Calculated properties

| Formula | System | Functional | Remark | Result |
|---|---|---|---|---|
| amorphous In-Ga-Zn oxide (In:Ga:Zn = 2:3:1) | O atom (of those within 4 Å) whose 1s level changes most at an O vacancy (charge +2) | HSE06 ΔSCF on r2SCAN geometries | not checked against measurements; a learned potential made the glass; some sites include a lasting rearrangement of the glass | 1-sigma scatter of the oxygen 1s core-electron binding energy shift (ΔCEBE) across 36 sites 0.51 eV |
| amorphous InGaZnO4 quenched at 3 K/ps | hydroxyl's O at interstitial H (charge -1; with two electrons trapped on metals) | HSE06 ΔSCF on r2SCAN geometries | a learned potential made the glass; some sites may ionize in a larger cell; some sites aren't minima in HSE06; most sites include a lasting rearrangement of the glass; most sites are probably less stable than at charge +1 | 1-sigma scatter of the oxygen 1s core-electron binding energy shift (ΔCEBE) across 33 sites 0.57 eV |